Calculated properties

1. ZrRhGe [Pnma], (210) surface: DFT-r2SCAN work function φ 4.4 eV
2. monoclinic intermetallic Hf$_{2}$Co$_{3}$Ni$_{4}$ [C2/m, #12], (001) surface: DFT-r2SCAN work function φ 4.6 eV
3. trigonal intermetallic Li$_{4}$Ag$_{4}$In [P$\bar{3}$m1, #164], (10$\bar{1}$2) surface: DFT-r2SCAN work function φ 3.6 eV
4. orthorhombic MnPd$_{3}$Ge$_{2}$ (manganese palladium germanide) [Pnma, #62], (012) surface: DFT-r2SCAN work function φ 4.3 eV
5. rhombohedral Fe$_{6}$AlGe (iron aluminum germanide) [R$\bar{3}$m, #166], (12$\bar{3}$8) surface: DFT-r2SCAN work function φ 4.3 eV
6. tetragonal intermetallic TiTaAl$_{6}$ [P4/mmm, #123], (113) surface: DFT-r2SCAN work function φ 4.2 eV
7. orthorhombic GdRhTe (gadolinium rhodium telluride) [Pnma, #62], (211) surface: r2SCAN+rVV10 work function φ 3.7 eV
8. tetragonal Ti$_{4}$CN$_{3}$ [I4/mmm, #139], (100) surface: DFT-r2SCAN work function φ 3.0 eV
9. cubic intermetallic Ni$_{3}$Zn [Pm$\bar{3}$m, #221], (221) surface: DFT-r2SCAN work function φ 4.6 eV
10. orthorhombic MgCoGe$_{2}$ (magnesium cobalt germanide) [Cmcm, #63], (111) surface, spin polarization neglected: DFT-r2SCAN work function φ 4.2 eV
11. TmNi3Zn9 [C2/m, No. 12], (001)-oriented surface, spin-unpolarized: DFT-r2SCAN work function φ 4.1 eV
12. CsCl-type IrSc, (110) surface: r2SCAN+rVV10 work function φ 4.3 eV
13. hexagonal Zr$_{4}$GaN$_{2}$ (zirconium gallium nitride) [P6$_{3}$/mmc, #194], (10$\bar{1}$0) surface: DFT-PBEsol work function φ 3.7 eV
14. triclinic HfTa$_{7}$Nb$_{8}$C$_{16}$ (hafnium tantalum niobium carbide) [P$\bar{1}$, #2], (312) surface: DFT-r2SCAN work function φ 3.6 eV
15. tetragonal intermetallic ZrZn$_{2}$In [P4/mmm, #123], (111) surface: DFT-r2SCAN work function φ 4.2 eV
16. TiNb2B4 [Immm], (114) surface: DFT-PBEsol work function φ 3.8 eV
17. monoclinic Ni$_{3}$PdGe$_{4}$ (nickel palladium germanide) [P2$_{1}$/m, #11], (210) surface, spin polarization neglected: DFT-r2SCAN work function φ 4.9 eV
18. tetragonal intermetallic LaMg$_{8}$Al$_{4}$ [I4/mmm, #139], (112) surface: DFT-r2SCAN work function φ 3.6 eV
19. orthorhombic intermetallic YNi$_{4}$Pt [Cmmm, #65], (041) surface: DFT-r2SCAN work function φ 4.0 eV
20. Dy2SbSe [Pmmn], (102) surface: DFT-r2SCAN work function φ 3.1 eV
21. tetragonal intermetallic TaGa$_{3}$ [I4/mmm, #139], (101) surface: DFT (LDA) work function φ 4.5 eV
22. orthorhombic MgCoSi$_{2}$ (magnesium cobalt silicide) [Cmcm, #63], (041) surface, spin polarization neglected: DFT-r2SCAN work function φ 4.2 eV
23. Cu5Au4Al [P-1], (10-2) surface: DFT-r2SCAN work function φ 4.9 eV
24. bcc Nb, (100) surface: r2SCAN+D4 work function φ 3.5 eV [observed: work function = 4 eV (bcc, single crystal, (100) face)]
25. cubic intermetallic TiVMo$_{2}$ [Fm$\bar{3}$m, #225], (111) surface: DFT-r2SCAN work function φ 3.9 eV
26. hexagonal intermetallic ThAl$_{2}$ [P6/mmm, #191], (11$\bar{2}$2) surface: DFT (LDA) work function φ 4.0 eV
27. Zr2Ge [I4/mcm], (211) surface: DFT-r2SCAN work function φ 4.0 eV
28. alpha-Ta$_{3}$P, (110) surface: DFT-r2SCAN work function φ 3.5 eV
29. monoclinic Sc$_{5}$O$_{7}$ (scandium oxide) [C2/m, #12], (31$\bar{1}$) surface: DFT-r2SCAN work function φ 1.4 eV
30. TmAu4 [I4/m], (301) surface: DFT-r2SCAN work function φ 4.2 eV
31. Sr2Rh2Zn [Immm], (121) surface: DFT-r2SCAN work function φ 2.9 eV
32. Ta6CN2 [P-31m], (10-10) surface: DFT-r2SCAN work function φ 3.9 eV